First-principles data

| crystal | symmetry | case | functional | remark | result |
|---|---|---|---|---|---|
| scandium-doped HfO2 in the polar Pca2_1 phase, Sc on 6.25% of cation sites with compensating V_O on 1.56% of O sites | - | ε_biax = +2%, (001) film, one Hf30Sc2O63 SQS, monodomain, axes: 1 long, 3 along P (P = 0 in fluorite) | r2SCAN+rVV10 | not checked against measurements | piezoelectric constant d33,f of a clamped film (along its normal) -5.10 pm/V |
| wurtzite AlN containing 16.7 at.% boron relative to total cations | - | zero pressure, one Al40B8N48 SQS | r2SCAN+rVV10 | - | effective coordination number of Al 4.0; mean bond length of Al 1.877 Å; effective coordination number of B 3.9; mean bond length of B 1.649 Å; effective coordination number of N 3.7; mean bond length of N 1.814 Å |
| SiI3OC(CH3)(CHC(CH3)(O))* → acac* + SiI3* on the Si-terminated PtSi(011) surface (b < a < c) | - | acac: acetylacetonate | r2SCAN+rVV10//rev-vdW-DF2 | the same calculation in rev-vdW-DF2 missed its lab check; a lower, chelated state may have been missed; only an estimate, as no saddle converged | activation barrier from the adsorbed reactant 1.27 eV |
| gaseous Mo(CO)(CNMe)⁺ | - | sextet, cation of: carbonyl(methyl isocyanide)molybdenum | PBE0-D3(BJ)//ωB97X-D3(BJ) | - | electronic energy of the quartet relative to the sextet 0.24 eV |
| α-cristobalite SiO2(101) with 4.9 single silanols per nm² | - | N atom (in C7H15N2, which has no bond to the surface; bonded to H and 2 C; donating an H bond to O; one of 2 alike) of reacted N,N'-dimethyl-2,4-pentanediimine (enamine) (turned into C7H15N2 (with H from the slab, with no bond to the surface)), coverage 0.61 per nm² | r2SCAN ΔSCF on r2SCAN+rVV10 geometries | its lab check passed, but had no case like this; other products may be lower | core-level N 1s binding energy (from the vacuum level of the adsorbate-free surface, calibrated to one measured line) 405.17 eV |
| gaseous Ti(OMe)4(NH3) | - | - | PBE0-D3(BJ) | - | dipole moment 0.38 D; HOMO energy -7.06 eV; computed HOMO-LUMO gap 6.42 eV; zero-point energy 537.0 kJ/mol; standard entropy at 298 K 578 J/(mol K); harmonic wavenumber of the strongest infrared band 1142 cm-1 |
| OH⁻-induced Si–O bond breaking in the oxidized-SiGe model compound SiF3-OGe(OH)3 in water | - | associative alternative to the lowest reaction path identified, at 1 M etchant with 3 more explicit waters | r2SCAN-D4/SMD//B3LYP-D4 | this method missed its lab check | Gibbs energy barrier at 25 °C (largest rise from the reactants or any minimum reached first) 72.3 kJ/mol |
| C on S's site in free-standing monolayer WS2 (2H) under 2% biaxial tension | - | - | r2SCAN+rVV10 | such values missed their lab check | transition level above valence band (0/-1) 1.13 eV; transition level below conduction band (0/-1) 0.34 eV; transition level relative to the vacuum level (0/-1) -4.69 eV |
| pair of neutral N and Tc atoms in vacuum | - | state: lowest found, energy reference: free atoms | scalar-relativistic ωB97M-V | not checked against measurements | interaction energy (0.15 Å apart) 9894.7 eV; interaction energy (0.2 Å apart) 5829.2 eV; interaction energy (0.25 Å apart) 3681.7 eV; interaction energy (0.3 Å apart) 2410.6 eV; interaction energy (0.35 Å apart) 1635.3 eV; interaction energy (0.4 Å apart) 1148.8 eV |
| Ta(NMe2)5 adsorbed on bare Co(0001) | - | 0.68 intact molecules per nm² | vdW-DF2 | the same calculation in r2SCAN+rVV10 missed its lab check | adsorption energy (negative if bound) -0.83 eV |
| FE KNbO3 (tetragonal, P4mm, (001) orientation) between the Ir-terminated faces of two IrAl(001) electrodes shorted together | - | film: 17 cation layers, termination: NbO2, electrodes: IrAl (CsCl prototype) strained to the film, model: abrupt single-domain, layer order: interface to interface in the direction of P | r2SCAN+rVV10 | not checked against measurements; the electrode is strained by up to 6.1% | density of states at the Fermi level in cation plane 7 0.0097 per eV per cation; density of states at the Fermi level in cation plane 8 0.00043 per eV per cation; density of states at the Fermi level in cation plane 9 0.049 per eV per cation; density of states at the Fermi level in cation plane 10 0.0014 per eV per cation; density of states at the Fermi level in cation plane 11 0.14 per eV per cation; density of states at the Fermi level in cation plane 12 0.0030 per eV per cation |
| single W atom on Se-deficient freestanding monolayer 1H-MoSe2, one Se atom removed from the top surface | - | - | HSE06+rVV10 on r2SCAN+rVV10 geometries | not checked against measurements; assumes that the spin changes freely | barrier to pass through the sheet from where it lands (from above) 4.01 eV; barrier to pass through the sheet from where it lands (from below) 2.46 eV |
| pair of neutral Sc and Cu atoms in vacuum | - | energetically most favorable electronic state identified | scalar-relativistic r2SCAN | - | highest occupied orbital energy (0.5 Å apart) -4.72 eV; highest occupied orbital energy (0.6 Å apart) -3.78 eV; highest occupied orbital energy (0.7 Å apart) -3.69 eV; highest occupied orbital energy (0.8 Å apart) -3.74 eV; highest occupied orbital energy (0.9 Å apart) -3.78 eV; highest occupied orbital energy (1 Å apart) -3.78 eV |
| amorphous InGaZnO4 with a low mass density of 5.24 g cm⁻³ | - | O atom (bonded to 1 In, 1 Ga and 1 Zn at 1.83 to 2.07 Å), quenched structure 5, no defects | r2SCAN with semicore states | such values missed their lab check; a learned potential made the glass | quadrupole coupling C_Q of ¹⁷O 5.01 MHz |
| a-In–Ga–Zn–O with cation ratio In:Ga:Zn = 2:1:1 | - | Zn atom (bonded to 4 O; to 5 O without the defect; 1.96 Å from the defect) at an O vacancy holding one H (charge +1; as H on metal; the missing O was bonded to 1 In, 1 Ga and 2 Zn; nearest metals In at 1.9 Å, Zn at 2.0 Å, Zn at 2.1 Å, Ga at 2.2 Å and Ga at 3.6 Å) | r2SCAN | not checked against measurements; a learned potential made the glass; without the cell's charged background, about 0.2 eV higher per unit of positive charge; with the core hole its sign may differ | initial-state Zn 1s binding-energy shift (relative to its element's mean in the defect-free film) 0.23 eV; initial-state Zn 1s binding-energy shift (relative to the same atom without the defect) 0.52 eV |
| the bcc Mo(110) / 3.6 B atoms per nm² / bcc Mo(110) junction | - | listed from the bottom up, close-packed rows parallel | r2SCAN + Landauer transport | this method missed its lab check on sharp joins of pure metals; an idealized interface | specific resistance 0.280 fΩ m²; mean electron reflection probability 24.5 %; Landauer conductance per area 0.8744 ×10¹⁵ S/m² |
| H2O/Ge(111)-(2×2) adatom/rest-atom reconstruction (bare) | - | 0.60 intact molecules per nm² | ωB97M-V//r2SCAN+rVV10 | the same calculation in r2SCAN+rVV10 missed its lab check | adsorption energy (negative if bound) -0.26 eV |
| the reaction Si3H8* → SiH3SiH2* + SiH3* on Si-terminated ZrSi2(021) (axes c < a < b) | - | - | r2SCAN+rVV10//rev-vdW-DF2 | the same calculation in rev-vdW-DF2 missed its lab check; the saddle is mainly another motion than the bond's breaking | energy of the transition state relative to the gas-phase reactant -0.70 eV |
| F_O in amorphous In-Ga-Zn-O (In:Ga:Zn = 4:2:3) | - | O site with initial bond lengths O–Zn 1.92, 1.99, 2.00 Å and O–In 2.17 Å, Fermi level at the CBM, chemical potentials from ½F2 and ½O2 | r2SCAN | a learned potential made the glass; not checked against measurements; one site in one model | formation energy (charge +1) -1.25 eV |
| SiGe (F-43m) with N on 3.12% of the Ge sites (7.3×10²⁰ cm⁻³) | - | ordered alloy, periodic array of neutral dopants, at the undoped r2SCAN lattice, site symmetry 3m, no spin-orbit coupling | LAK on r2SCAN geometries | not checked against measurements | energy of the conduction valley at L relative to the band edge (undoped host) 0.451 eV |
| pair of neutral N and Ta atoms in vacuum | - | state: lowest found, energy reference: free atoms | scalar-relativistic LDA | not checked against measurements | interaction energy (0.5 Å apart) 756.5 eV; interaction energy (0.6 Å apart) 414.9 eV; interaction energy (0.7 Å apart) 231.6 eV |
| scission of the Si-N bond of SiF3-N(SiH3)2 (a Si3N4 model cluster) by HF2⁻ in aqueous solution | - | associative alternative to the lowest reaction path identified, at 1 M etchant with 3 more explicit waters | PBE0-D3(BJ)/SMD//B3LYP-D4 | this method missed its lab check; rough, as a constrained structure stands in for a saddle; ωB97M-V's Si-N barriers are far below those from measured etch rates | Gibbs energy barrier at 25 °C (largest rise from the reactants or any minimum reached first) 41.7 kJ/mol |
| Si3N4(0001) (β phase, NH2: 6.0 nm⁻², NH: 6.0 nm⁻²) | - | surface N atom (bonded to H and Si, and to Ta of the adsorbate; donating an H bond to N; 0.1 Å above the adsorbate-free surface's top heavy atom) beside the adsorbed product of the step N-Ta(NMe2)4* + NH3 → N-Ta(NH2)(NMe2)3* + HNMe2 (earlier: Ta(NMe2)5 binds at N-H and loses NMe2 as HNMe2), adsorbate coverage of 0.67 per nm² | PBEsol ΔSCF on r2SCAN+rVV10 geometries | its lab check passed, but had no case like this; the product may have lower forms | core-level N 1s binding energy (from the vacuum level of the adsorbate-free surface, calibrated to one measured line) 401.05 eV; core-level N 1s binding-energy shift (relative to the substrate's own line) 0.50 eV |
| aqueous conversion of [Ru(NH2OH)(H2O)5]³⁺ (octahedral, doublet, ligand bound by 1 amine N, protonated at O on N) to [Ru(NH2OH)(H2O)5]³⁺ (octahedral, doublet, ligand bound by 1 O on N, protonated at amine N) | - | ligand, in any protonation state: hydroxylamine | LC-ωPBE-D3(BJ)/SMD//B3LYP-D4 with no outer waters | not checked against measurements | standard Gibbs energy change at 25 °C 3.8 kJ/mol |
| removal of one hydrogen atom from an isolated SnH3Br molecule to leave SnH2Br | - | - | ωB97M-V//ωB97X-D3(BJ) | not checked against measurements | bond dissociation energy at 0 K 3.12 eV |
| thermal ALD of CuAl2 on Al-terminated θ-CuAl2(001) from Cu(acac)2, then AlH3(N(CH3)3) | - | doses: 10 Pa for 2 s then 100 Pa for 10 s, with 5 s purges, acac: acetylacetonate | a mean-field microkinetic model on optB88-vdW//rev-vdW-DF2 (worse than guessing on published processes) | this model missed its lab check; the precursor already loosens a ligand as it lands; the model has no sink for the precursor's carbon, so any that stays limits growth; saturation is unsure, as dense layers rebuild the surface; the cycles deposit an excess of the co-reactant's metal, with solid Al2O3 favoured; the co-reactant alone keeps depositing its own metal | net Al growth per cycle (200 °C) 150000 atoms/nm²; net Cu growth per cycle (200 °C) 0.027 atoms/nm²; net Al growth per cycle (300 °C) 1.3e+06 atoms/nm²; net Cu growth per cycle (300 °C) 0.00 atoms/nm²; net Al growth per cycle (400 °C) 5e+06 atoms/nm²; net Cu growth per cycle (400 °C) 0.027 atoms/nm² |
| NO adsorbed on Al-terminated γ-TiAl(110) | - | - | RPBE//rev-vdW-DF2 | the same calculation in rev-vdW-DF2 missed its lab check on binding energies | harmonic free energy of adsorption at 10 Pa (200 °C) -1.58 eV; harmonic free energy of adsorption at 10 Pa (300 °C) -1.32 eV; harmonic free energy of adsorption at 10 Pa (400 °C) -1.06 eV |
| O adsorbed on clean Pt(111), coverage 7.5 nm⁻² | - | reaction H2O(g) → O(surface) + H2(g), 0.80 nm² surface cell | RPBE//r2SCAN+rVV10 | r2SCAN+rVV10 missed its lab check; a rebuilt layer, which a real surface needn't reach; r2SCAN+rVV10's magnetism here may be an artefact | mean reaction energy (from zero up to this coverage) 1.75 eV |
| Cu self-diffusion along the Σ13 (320)[001] symmetric tilt grain boundary in fcc Cu | - | - | r2SCAN | this method missed its lab check | formation energy of the Cu vacancy 0.24 eV; formation energy of the Cu self-interstitial 0.29 eV |
| ZnO | P63mc | Sc on Zn's site at the prismatic stacking fault on (11-20), with a shift of 1/2[1-101], charge +1 | r2SCAN | - | Bader charge of Sc (on the site nearest the fault plane) 2.03 e; distance from Sc to its nearest atom (on the site nearest the fault plane) 1.983 Å; Bader charge of Sc (far from the fault) 2.03 e; distance from Sc to its nearest atom (far from the fault) 1.987 Å |
| silicon (111) with a full monolayer of CH3, one on each top-layer atom | - | etch step (*Si)3Si(CH3) + HCl(g) → (*Si)2SiCl(CH3) + *SiH (HCl breaking the Si-Si back bond), 1.15 nm² surface cell | r2SCAN+rVV10 | - | length of the new Si-Cl bond in the product 2.13 Å; length of the new Si-H bond in the product 1.50 Å |
| amorphous Al2O3 film surface with an areal OH density of 7.2/nm² | - | MoO2Cl2 adsorbed on a full inhibitor layer of ethanol (bound by EtOH + OH* → C2H5O* + H2O; 5.4 per nm²), 1.11 nm² supercell | transition-state theory on ωB97M-V//r2SCAN+rVV10 | not checked against measurements; one patch of a glass that a learned potential made; the slab has a lower form; with estimated vibrations | Arrhenius activation energy of molecular desorption (400 °C) 0.98 eV; log10 of the rate constant of molecular desorption in s⁻¹ (250 °C) 8.8; log10 of the rate constant of molecular desorption in s⁻¹ (400 °C) 10.9; log10 of the rate constant of molecular desorption in s⁻¹ (550 °C) 12.2 |